compound & space group & system & theory & remark & formation energy E_f [eV] \\
\hline
Ta2NbMoS8 & Pmm2 & neutral S vacancy (next to 2 Nb and 1 Ta), 24-atom cell, from the pure elements & PET-OMAD-S (machine-learned potential) & doubtful: it includes the strain energy of another functional's geometry & 2.78 \\
Pb₃SnSe₃Te & Amm2, no. 38 & neutral point defect V_Pb (next to 5 Se and 1 Te), 32-site supercell, all Δμ = 0 relative to the elemental phases & rev-vdW-DF2 & doubtful: it includes the strain energy of another functional's geometry & 2.04 \\
W₃VS₇Se & Pm, no. 6 & neutral point defect v_S (site 1 of 7), 24-site supercell, all Δμ = 0 relative to the elemental phases & HSE06+D3(BJ) & doubtful: it includes the strain energy of another functional's geometry & 3.57 \\
Pb₇S₃Se₄ & C2/m, no. 12 & neutral point defect Se_S (site 2 of 2), 28-site supercell, all Δμ = 0 relative to the elemental phases & GGA-PBEsol & doubtful: it relaxed to a cell whose proportions differ from the given one's by over 8% & 0.04 \\
TaMnGa₂ & P4/mmm, no. 123 & neutral point defect Mn_Ga, 32-site supercell, all Δμ = 0 relative to the elemental phases & PET-OMat-S (machine-learned potential) & - & 0.07 \\
Zr₁₂In₃Ga & P4/mmm, no. 123 & neutral point defect V_In (site 2 of 2), 32-site supercell, all Δμ = 0 relative to the elemental phases & GGA-PBEsol & - & 3.71 \\
TiCrAs & P-62m & neutral As-on-Ti antisite, 27-atom cell, from the pure elements & SevenNet-l3i5 (machine-learned potential) & - & 2.37 \\
Pd₅Au₂Cu & I4/mmm, no. 139 & neutral point defect V_Cu, 32-site supercell, all Δμ = 0 relative to the elemental phases & SOGGA & doubtful: it includes the strain energy of another functional's geometry & 1.58 \\
ScGaO3 & R3 & neutral Ga interstitial, 40-atom cell, from the pure elements & GGA-PBEsol & - & 3.39 \\
La₄Pt₃Ni & Pmm2, no. 25 & neutral point defect Niᵢ, 32-site supercell, all Δμ = 0 relative to the elemental phases & HSE06 hybrid DFT & doubtful: it includes the strain energy of another functional's geometry & 0.53 \\
Ca₆Au₅Cu & C2/m, no. 12 & neutral point defect Cu_Au (site 3 of 3), 36-site supercell, all Δμ = 0 relative to the elemental phases & optB88-vdW & doubtful: it includes the strain energy of another functional's geometry & 1.40 \\
CaPd₆In₆ & C2/m, no. 12 & neutral point defect V_Pd (site 2 of 2), 26-site supercell, all Δμ = 0 relative to the elemental phases & SevenNet-l3i5 (machine-learned potential) & - & 1.23 \\
Ba₂Pt₃ & C2/c, no. 15 & neutral point defect V_Pt (site 1 of 2), in the barium-rich limit, using a cell of 30 atoms & r2SCAN meta-GGA & - & 0.34 \\
BaAu3Si & I4mm & neutral Au vacancy (9-fold site), 25-atom cell, from the pure elements & SevenNet-0 (machine-learned potential) & - & 0.38 \\
Pb₄Sn₂Se₃Te₃ & P1, no. 1 & neutral point defect Cuᵢ, 24-site supercell, all Δμ = 0 relative to the elemental phases & vdW-DF3-opt1 & doubtful: it includes the strain energy of another functional's geometry & 0.97 \\
Ta₂O₅ & Cmmm, no. 65 & neutral point defect Pᵢ, 28-site supercell, all Δμ = 0 relative to the elemental phases & r2SCAN meta-GGA & - & 3.23 \\